DFT results

1. tantalum nitride TaN in P-62m, interstitial Br (Br_i) diffusion, Br on the N site with that atom kicked out in the ground state, along the fastest diffusion direction, [001]: r²SCAN + harmonic transition-state theory (remark: not checked against measurements; the small cell strains the interstitial, raising its energy; the small cell strains the saddle, raising its energy; one saddle of the network is mostly a move of host atoms, with an assumed prefactor; a lower path may have been missed; most of the impurity would be trapped at vacancies, so a measured diffusivity would be lower) log10 of the diffusion coefficient in m²/s at 100 °C -56.2, log10 of the diffusion coefficient in m²/s at 400 °C -33.9, log10 of the diffusion coefficient in m²/s at 800 °C -23.6, activation energy for diffusion from the Arrhenius slope at 400 °C 3.69 eV, log10 D0 (D0 in m²/s, T = 400 °C) -6.2
2. Pt(111)-(2×2)-O (θ = 1/4, fcc sites), C atom (in C9H15Pt; bonded to H, 2 C and Pt; one of 3 alike) of the adsorbed product of the step Pt(MeCp)Me3 → C9H15Pt* + H* (Pt(MeCp)Me3 dissociates at a C-H bond of the ring's methyl), coverage 0.94 × 10¹⁴ cm⁻²: PBEsol ΔSCF on r²SCAN+rVV10 geometries (remark: its lab check passed, but had no case like this; the program warned about the relaxation's electronic state; the product may have lower forms) BE(C 1s) relative to the Fermi edge with single-line experimental calibration 284.34 eV
3. gas-phase reaction RhF6 + CH3SH → Rh(CH3S)F5 + HF: PW6B95-D3(BJ)//ωB97X-D3(BJ) (remark: the same calculation in ωB97M-V missed its lab check on activation energies; DFT didn't confirm the whole path) enthalpy of TS 2 of 2 at 298 K relative to the separated reactants, quartet surface -203.1 kJ mol⁻¹
4. α-cristobalite SiO2(101) with 4.9 single silanols per nm², reaction O-SiH2(NHtBu)* + HCOOH → O-SiH2(O2CH)* + tBuNH2 (co-reactant's ligand exchange; following O-H* + SiH2(NHtBu)2 → O-SiH2(NHtBu)* + tBuNH2; the grafted Si is bonded to one O of the surface), 1.63 nm² cell: r²SCAN+rVV10 (remark: the saddle covers only a later part of the step) zero-point vibrational energy (ZPVE) correction to the barrier from the adsorbed state 0.03 eV, zero-point correction to ETS − E(separated reactants) 0.08 eV
5. indium gallium zinc oxide InGaZnO4 in P2/m, (Zn_Ga–N_O) defect complex, cation-ordered structure, O site coordinated by 1 Ga + 3 In, average distance 2.15 Å, total magnetic moment 1 μB for q = +3 and 2 μB for q = +2, metastable configuration for q = +2: DD-r²SCAN (remark: it has rearranged away from the named sites; an unsure charge correction) triple donor level (3+/2+) above Ev 3.41 eV, triple donor level (3+/2+) below Ec 0.67 eV
6. chlorinated α-Al2O3 (0001), terminal Cl at 5.1 nm⁻², bridging OH at 5.1 nm⁻², surface Al atom (bonded to 5 O; 4.1 Å below the adsorbate-free surface's top heavy atom) beside the adsorbed product of the step O-H* + SiH(NMe2)3 → O-SiH(NMe2)2* + HNMe2, coverage 0.73 × 10¹⁴ cm⁻²: r²SCAN ΔSCF on r²SCAN+rVV10 geometries (remark: its lab check passed, but had no case like this; the product may have lower forms) Al 2p3/2 binding energy shift relative to the substrate peak 0.13 eV, initial-state part of BE(Al 2p3/2) − BE(substrate Al 2p3/2) 0.07 eV, screening component of the substrate-referenced aluminum 2p3/2 binding-energy shift 0.06 eV
7. NH2NH adsorbed on Ru(0001) already carrying 5.9 C2H5 adsorbates per square nanometre, A = 1.02 nm²: rev-vdW-DF2 minimum bond length from adsorbed-species nitrogen to surface ruthenium 2.11 angstrom, intra-adsorbate N–H bond length 1.03 angstrom, nitrogen–nitrogen bond length in the adsorbate 1.44 angstrom
8. AlBrI2* dissociation to AlBrI* + I* on the (110) face of Al-terminated D0₂₃ (ZrAl3-type) ZrAl3: harmonic transition-state theory on RPBE//rev-vdW-DF2 (remark: the saddle is mainly another motion than the bond's breaking) 200 °C forward rate constant, log10(k/s⁻¹) 12.1, 300 °C forward rate constant, log10(k/s⁻¹) 12.1, 400 °C forward rate constant, log10(k/s⁻¹) 12.2, log10(k_rev/s⁻¹) at 300 °C, per site at unit coverages 9.4, log10 γ at 300 °C, γ = reaction probability per gas-surface collision 0.0